Computed values

Task: estimate the r2SCAN+rVV10 with HSE06 band edges result for a Ca(OH)2/MoSi2N4 van der Waals heterostructure (remark: this method failed a lab check: barrier for holes).
Answer: band offset VBM(bottom layer) − VBM(top layer) 0.110 eV

Q: What does r2SCAN+rVV10 with HSE06 band edges give for a CF/HfS3 van der Waals heterostructure (remark: this method failed a lab check: barrier for holes)?
A: The band offset VBM(bottom layer) − VBM(top layer) is 2.49 eV.

Task: estimate the r2SCAN+rVV10 with HSE06 band edges result for a MgI2/PbFI van der Waals heterostructure (remark: this method failed a lab check: barrier for holes).
Answer: band offset VBM(bottom layer) − VBM(top layer) -0.146 eV

Q: What does r2SCAN+rVV10 with HSE06 band edges give for SnS on SnSe2 (remark: unreliable, as it has next to no gap; this method failed a lab check: barrier for holes)?
A: The band offset VBM(bottom layer) − VBM(top layer) is -0.840 eV.

Task: estimate the r2SCAN+rVV10 with HSE06 band edges result for MoTe2 on Sb2Te3 (remark: this method failed a lab check: barrier for holes).
Answer: band offset VBM(bottom layer) − VBM(top layer) -0.0759 eV

Task: estimate the r2SCAN+rVV10 with HSE06 band edges result for a Mg(OH)2/MoxW1−xSe2 (x = 0.25) van der Waals heterostructure (remark: this method failed a lab check: barrier for holes).
Answer: band offset VBM(bottom layer) − VBM(top layer) 0.287 eV

Q: What does r2SCAN+rVV10 with HSE06 band edges give for a CdBr2/MoSe2 van der Waals heterostructure (remark: this method failed a lab check: barrier for holes)?
A: The band offset VBM(bottom layer) − VBM(top layer) is 2.29 eV.

Task: estimate the r2SCAN+rVV10 with HSE06 band edges result for a BN/WTe2 van der Waals heterostructure (remark: this method failed a lab check: barrier for holes).
Answer: band offset VBM(bottom layer) − VBM(top layer) 2.03 eV

Q: What does r2SCAN+rVV10 with HSE06 band edges give for an In2Se3-down/phosphorene van der Waals heterostructure (remark: this method failed a lab check: barrier for holes)?
A: The band offset VBM(bottom layer) − VBM(top layer) is 0.113 eV.

Q: What does r2SCAN+rVV10 with HSE06 band edges give for a MoxW1−xS2 (x = 0.5)/MoTeSe van der Waals heterostructure (remark: this method failed a lab check: barrier for holes)?
A: The band offset VBM(bottom layer) − VBM(top layer) is 0.298 eV.

Q: What does r2SCAN+rVV10 with HSE06 band edges give for a SnS/MoSSe van der Waals heterostructure (remark: this method failed a lab check: barrier for holes)?
A: The band offset VBM(bottom layer) − VBM(top layer) is -0.422 eV.

Task: estimate the r2SCAN+rVV10 with HSE06 band edges result for a WSTe/ZrSSe van der Waals heterostructure (remark: unreliable, as it has next to no gap; this method failed a lab check: barrier for holes).
Answer: band offset VBM(bottom layer) − VBM(top layer) -1.11 eV

Q: What does r2SCAN+rVV10 with HSE06 band edges give for a ZrSe2/MoxW1−xS2 (x = 0.25) van der Waals heterostructure (remark: this method failed a lab check: barrier for holes)?
A: The band offset VBM(bottom layer) − VBM(top layer) is 0.0160 eV.

Q: What does r2SCAN+rVV10 with HSE06 band edges give for Mo0.75W0.25Te2 on WSSe (remark: this method failed a lab check: barrier for holes)?
A: The band offset VBM(bottom layer) − VBM(top layer) is -0.215 eV.

Task: estimate the r2SCAN+rVV10 with HSE06 band edges result for a PtSeTe/PtSe2 van der Waals heterostructure (remark: this method failed a lab check: barrier for holes).
Answer: band offset VBM(bottom layer) − VBM(top layer) -0.853 eV

Q: What does r2SCAN+rVV10 with HSE06 band edges give for a SnS/PbFI van der Waals heterostructure (remark: this method failed a lab check: barrier for holes)?
A: The band offset VBM(bottom layer) − VBM(top layer) is -1.91 eV.

Q: What does r2SCAN+rVV10 with HSE06 band edges give for WTeS on PtSTe (remark: this method failed a lab check: barrier for holes)?
A: The band offset VBM(bottom layer) − VBM(top layer) is 0.944 eV.

Task: estimate the r2SCAN+rVV10 with HSE06 band edges result for a LaOI/Sb2Te3 van der Waals heterostructure (remark: this method failed a lab check: barrier for holes).
Answer: band offset VBM(bottom layer) − VBM(top layer) 1.83 eV

Q: What does r2SCAN+rVV10 with HSE06 band edges give for a MgPSe3/In2Se3-down van der Waals heterostructure (remark: this method failed a lab check: barrier for holes)?
A: The band offset VBM(bottom layer) − VBM(top layer) is 1.10 eV.

Task: estimate the r2SCAN+rVV10 with HSE06 band edges result for a ZrNBr/Sb2Te2Se van der Waals heterostructure (remark: this method failed a lab check: barrier for holes).
Answer: band offset VBM(bottom layer) − VBM(top layer) 1.81 eV

Task: estimate the r2SCAN+rVV10 with HSE06 band edges result for a MoSTe/MoxW1−xS2 (x = 0.75) van der Waals heterostructure (remark: this method failed a lab check: barrier for holes).
Answer: band offset VBM(bottom layer) − VBM(top layer) -1.35 eV

Q: What does r2SCAN+rVV10 with HSE06 band edges give for LaOCl on WSe2 (remark: this method failed a lab check: barrier for holes)?
A: The band offset VBM(bottom layer) − VBM(top layer) is 2.84 eV.

Q: What does r2SCAN+rVV10 with HSE06 band edges give for a PbI2/WSi2N4 van der Waals heterostructure (remark: this method failed a lab check: barrier for holes)?
A: The band offset VBM(bottom layer) − VBM(top layer) is 1.11 eV.

Q: What does r2SCAN+rVV10 with HSE06 band edges give for MgI2 on HfSSe (remark: this method failed a lab check: barrier for holes)?
A: The band offset VBM(bottom layer) − VBM(top layer) is 0.562 eV.

Q: What does r2SCAN+rVV10 with HSE06 band edges give for WS2 on In2Se3-oct (remark: this method failed a lab check: barrier for holes)?
A: The band offset VBM(bottom layer) − VBM(top layer) is -0.909 eV.

Q: What does r2SCAN+rVV10 with HSE06 band edges give for a PbI2/HfSSe van der Waals heterostructure (remark: this method failed a lab check: barrier for holes)?
A: The band offset VBM(bottom layer) − VBM(top layer) is 0.590 eV.

Task: estimate the r2SCAN+rVV10 with HSE06 band edges result for a PtTeS/MoTe2 van der Waals heterostructure (remark: unreliable, as it has next to no gap; this method failed a lab check: barrier for holes).
Answer: band offset VBM(bottom layer) − VBM(top layer) 1.02 eV

Q: What does r2SCAN+rVV10 with HSE06 band edges give for a Mg(OH)2/InSe van der Waals heterostructure (remark: this method failed a lab check: barrier for holes)?
A: The band offset VBM(bottom layer) − VBM(top layer) is -0.794 eV.

Q: What does r2SCAN+rVV10 with HSE06 band edges give for a MgAl2Se4/MoSSe van der Waals heterostructure (remark: this method failed a lab check: barrier for holes)?
A: The band offset VBM(bottom layer) − VBM(top layer) is -0.184 eV.

Q: What does r2SCAN+rVV10 with HSE06 band edges give for a PtSeS/PtS2 van der Waals heterostructure (remark: this method failed a lab check: barrier for holes)?
A: The band offset VBM(bottom layer) − VBM(top layer) is -0.183 eV.

Q: What does r2SCAN+rVV10 with HSE06 band edges give for a MoSe2/PtSe2 van der Waals heterostructure (remark: this method failed a lab check: barrier for holes)?
A: The band offset VBM(bottom layer) − VBM(top layer) is -0.194 eV.

Task: estimate the r2SCAN+rVV10 with HSE06 band edges result for a MoS2/GeS van der Waals heterostructure (remark: this method failed a lab check: barrier for holes).
Answer: band offset VBM(bottom layer) − VBM(top layer) 0.677 eV